{"compound": "step in which adsorbed CH3CNC and adsorbed O react to give adsorbed CH2CNC and adsorbed OH on Ru(10-15)", "method": "r2SCAN+rVV10//rev-vdW-DF2", "remark": "not checked against measurements", "reaction energy (each species adsorbed separately) [eV]": 0.26}
{"compound": "decomposition of surface-bound PFO to surface-bound PF and oxygen adatom on Mo(110)", "method": "optB88-vdW//rev-vdW-DF2", "remark": "not checked against measurements", "reaction energy (each species adsorbed separately) [eV]": -1.46}
{"compound": "RhF5* -> RhF4* + F* on RhSi(011) with the MnP structure, Si-terminated, in the b < a < c setting", "method": "RPBE//rev-vdW-DF2", "remark": "this method puts whole depositions too far uphill", "reaction energy (each species adsorbed separately) [eV]": -2.24}
{"compound": "stepped Si(001)-(2×1) with rebonded SB steps, Cl-terminated except at the reaction site", "system": "reaction Cl* + H* → HCl(g) (recombinative desorption) at two neighbouring rebonded atoms at a step's foot (Si-Cl and Si-H), 4.73 nm² cell", "method": "rev-vdW-DF2//r2SCAN+rVV10", "remark": "not checked against measurements", "reaction energy (to the separated products) [eV]": 3.08, "reaction energy (to the adsorbed products, before desorption) [eV]": 2.60, "desorption energy of the gaseous product [eV]": 0.48}
{"compound": "surface reaction Si3H8(ads) + Cl(ads) → SiH3SiH2SiH2(ads) + HCl(ads) on Si-terminated hexagonal MoSi2(10-11)", "method": "RPBE//rev-vdW-DF2", "remark": "not checked against measurements; a bond is so stretched that an adsorbate may be little more than its pieces", "reaction energy (each species adsorbed separately) [eV]": 0.44}
{"compound": "clean (100) surface of TiN", "system": "reaction WF6 → WF6* (between the inhibitors) at a full inhibitor layer of butanethiol (bound by BuSH → C4H9S* + ½ H2; 5.6 per nm²), less one molecule per cell,, 1.78 nm² cell", "method": "r2SCAN+rVV10", "remark": "not checked against measurements; the inhibitors move aside, over an unknown barrier; the reference layer relaxed to a lower form", "reaction energy (from the separated reactants to the adsorbed products) [eV]": -1.97}
{"compound": "surface reaction CH3C(C)(CH2)NH2_ads → CH3C(C)NH2_ads + CH2_ads over Co(0001)", "method": "optB88-vdW//rev-vdW-DF2", "remark": "not checked against measurements", "reaction energy (each species adsorbed separately) [eV]": -0.14}
{"compound": "surface reaction Al(CH3)3Cl_ads → Al(CH3)2Cl_ads + CH3_ads over Rh(111)", "method": "r2SCAN+rVV10//rev-vdW-DF2", "remark": "this method puts whole depositions too far uphill; a pose with a barely broken bond is lower; the slab's lower magnetic state isn't used", "reaction energy (each species adsorbed separately) [eV]": -1.55}
{"compound": "the reaction SiBr3Cl* → SiBr2Cl* + Br* on Si-terminated ZrSi2(021) (axes c < a < b)", "method": "RPBE//rev-vdW-DF2", "remark": "not checked against measurements", "reaction energy (each species adsorbed separately) [eV]": -1.37}
{"compound": "a-SiO2 surface at a coverage of 4.1 Si-CH3 nm⁻²", "system": "etch step (*O)3Si(CH3) + HCl(g) → (*O)2SiCl(CH3) + *OH (HCl breaking the Si-O back bond), at the Si that starts bonded to O at 1.62, O at 1.64, O at 1.67 and C at 1.85 Å, whose 1.62 Å bond breaks, 1.45 nm² cell", "method": "rev-vdW-DF2//r2SCAN+rVV10", "remark": "not checked against measurements; may include the release of crowding strain; one patch of a glass that a learned potential made; one site of one small amorphous model", "reaction energy (from the separated reactants to the product) [eV]": 0.55}
{"compound": "reaction Al(C2H5)2(acac)* → Al(C2H5)(acac)* + C2H5* on Al-terminated θ-CuAl2(001)", "system": "acac: acetylacetonate", "method": "r2SCAN+rVV10//rev-vdW-DF2", "remark": "this method puts whole depositions too far uphill", "reaction energy (each species adsorbed separately) [eV]": -0.29}
{"compound": "decomposition of surface-bound WF5 to surface-bound WF4 and fluorine adatom on W(110)", "method": "RPBE//rev-vdW-DF2", "remark": "this method puts whole depositions too far uphill", "reaction energy (each species adsorbed separately) [eV]": -0.55}
{"compound": "surface step HCHO(ads) → HCO(ads) + H(ads) on CsCl-structured RuSi(110) with mixed Ru/Si termination", "method": "rev-vdW-DF2", "remark": "not checked against measurements", "reaction energy (each species adsorbed separately) [eV]": 0.10}
{"compound": "a-Al2O3 (7.2 OH/nm²)", "system": "reaction [C4H12NSi]* + Mo(MeCp)(CO)2(NO) → [C4H12NSi]Mo(MeCp)(CO)(NO)* + CO (Mo(MeCp)(CO)2(NO) = dicarbonyl(methylcyclopentadienyl)(nitrosyl)molybdenum) at a full inhibitor layer of bis(dimethylamino)dimethylsilane (bound by SiMe2(NMe2)2 + H* → SiC4H12N* + C2H7N; 1.8 per nm²), 1.11 nm² cell", "method": "rev-vdW-DF2//r2SCAN+rVV10", "remark": "not checked against measurements; one patch of a glass that a learned potential made; the slab has a lower form", "reaction energy (from the separated reactants to the adsorbed products) [eV]": 0.94, "reaction energy (from the separated reactants to the separated products) [eV]": 1.11}
{"compound": "TiSi2(131) surface step SiH3Cl(ad) → SiH3(ad) + Cl(ad) (Strukturbericht C54, Si/Ti-terminated, cell edges a < b < c)", "method": "RPBE//rev-vdW-DF2", "remark": "not checked against measurements", "reaction energy (each species adsorbed separately) [eV]": -1.19}
{"compound": "H-terminated Si(001)-(2×1) stepped surface whose SB step edges are not rebonded", "system": "reaction H* + H* → H2(g) (recombinative desorption) at two neighbouring atoms of a step's edge (Ge-H and Ge-H), 4.73 nm² cell", "method": "HSE06-D3(BJ)//r2SCAN+rVV10 with a CCSD(T) cluster correction", "remark": "not checked against measurements; a state with two lone dangling bonds may have a lower, spin-polarized form", "reaction energy (to the adsorbed products, before desorption) [eV]": 2.01}